DFT-r2SCAN run on cubic AuSrBaSb in F-43m, cubic finished: mh* (harmonic average over directions) = 0.238 m_0